Calculated properties

| Crystal | Symmetry | System | Method | Result | experiment |
|---|---|---|---|---|---|
| CsKAu2Cl6 | I-4m2, tetragonal | - | HSEsol | magnetic moment 0.00 μB per atom | - |
| Ca5Mn2O7 | R-3m, rhombohedral | - | r2SCAN+U | magnetic moment 0.00 μB per atom | - |
| InP | - | - | an optimally tuned hybrid (PBE-based, with a spin-orbit correction) | calculated excess of the least direct gap over the band gap, by the optimally tuned hybrid 0.00 eV | - |
| Ti9Sn2B4S5 | P3m1 | - | GGA-PBE | density 5.23 g/cm³; energy above competing phases 25 meV/atom; cohesive energy 5.82 eV/atom; states at Fermi level 0.30 per eV per atom | - |
| Mn2Au4ZnAl | P4/mmm, tetragonal | - | GGA-PBE | largest atomic moment 3.85 μB; magnetisation 0.00 T; size of the spin polarisation at Fermi level 0.0 %; lead of parallel spins over the best other order -4 meV per magnetic atom | - |
| CsNaFe2O4 | P21 | - | r²SCAN | magnetic moment 0.00 μB per atom | - |
| VReO6 | P21, monoclinic | - | HSE06 | calculated least direct gap 2.75 eV | - |
| FeSbAs | Pmn21, orthorhombic | without spin polarization | r²SCAN | formation energy 0.03 eV per atom | - |
| TlAgF4 | I-4m2 | - | r2SCAN+rVV10 | volume 18.8 Å³ per atom | - |
| KNa2BO3 | Pmmn | - | HSE06 | calculated least direct gap 4.99 eV | - |
| Ba2TbSbO6 | Fm-3m, cubic | - | r²SCAN | formation energy -2.95 eV per atom | - |
| GaBr3 | P21/c, monoclinic | - | r2SCAN+D4 | density 3.93 g/cm³; energy above competing phases -201 meV/atom | GaBr3 (orthorhombic): density 3.69 g/cm³ (298 K) |